Computed values

compound & case & method & remark & result \\
\hline
bare TiN(100) & reaction Mo(CO)6 → Mo(CO)5* + CO* at a full inhibitor layer of trimethoxy(propyl)silane (bound by Si(nPr)(OMe)3 → SiC5H13O2* + CH3O*; 1.7 per nm²), 1.78 nm² cell & rev-vdW-DF2//r2SCAN+rVV10 & not checked against measurements & reaction energy (from the separated reactants to the adsorbed products) -0.18 eV \\
amorphous HfO2 with 6.7 OH per nm² & reaction O-[C3H9Si]* + InMe3 → O-InMe2* + [C3H9Si]Me (InMe3 = trimethylindium) at a full inhibitor layer of (dimethylamino)trimethylsilane (bound by SiMe3(NMe2) + H* → SiC3H9* + C2H7N; 2.5 per nm²), less one molecule per cell,, 1.19 nm² cell & r2SCAN+rVV10 & one patch of a glass that a learned potential made & Bader charge of the reacting O atom at the transition state -1.45 e; Bader charge of the reacting Si atom at the transition state 2.92 e; Bader charge of the reacting In atom at the transition state 1.40 e; Bader charge of the reacting C atom at the transition state -0.60 e \\